Calculated properties

formula  case  functional  remark  log₁₀ of the net reaction rate per surface site (s⁻¹) at 150 °C, side reactions ignored  log₁₀ of the net reaction rate per surface site (s⁻¹) at 250 °C, side reactions ignored  log₁₀ of the net reaction rate per surface site (s⁻¹) at 350 °C, side reactions ignored  log₁₀ of the net reaction rate per surface site (s⁻¹) at 450 °C, side reactions ignored
OH-terminated amorphous HfO2 (6.7 OH nm⁻²)  reaction LaCp3 → La(C5H5)2* + C5H5* (LaCp3 = tris(cyclopentadienyl)lanthanum), 1.19 nm² supercell, gas pressure 10 Pa  transition-state theory on ωB97M-V//r2SCAN+rVV10  r2SCAN+rVV10 missed its lab check on sticking probabilities; one patch of a glass that a learned potential made; the product can fall back, so it assumes a further step that takes 1 s; with estimated vibrations  -2.8  -2.3  -3.3  -4.9